1. rhombohedral LaAlO<sub>3</sub> (space group R-3c), (N<sub>O</sub>–V<sub>Al</sub>) defect complex, charge state +1, C1 symmetry: RPBE at r²SCAN's lattice average N–O bond length over 2 bonds to the defect N 1.370 Å
2. cubic Sc2O3 (space group Ia-3), Al on Sc's site next to N on O's site, charge +4, C1 symmetry: PBEsol at r²SCAN's lattice average N–O bond length over 2 bonds to the defect N 1.329 Å, average Al–O bond length over 3 bonds to the defect Al 1.757 Å
3. cubic Y<sub>2</sub>O<sub>3</sub> (space group Ia-3), (Ca<sub>Y</sub>–N<sub>O</sub>) defect complex, charge state +3, C1 symmetry: RPBE at r²SCAN's lattice average N–O bond length over 2 bonds to the defect N 1.384 Å
4. HfO2 (space group Pca21), N on O's site next to Si on Hf's site, charge +3, at a 3-fold site of O, C1 symmetry: r2SCAN average N–O bond length over 2 bonds to the defect N 1.467 Å, average Si–O bond length over 2 bonds to the defect Si 1.707 Å, total spin magnetic moment 0 μ_B